| Compound | Space group | Theory | DOS within ~0.2 eV of EF [states/eV per atom] |
|---|---|---|---|
| SrRhGa | P4/nmm | AM05 | 0.316 |
| CuAuSn8 | C222 | DFT (LDA) | 0.444 |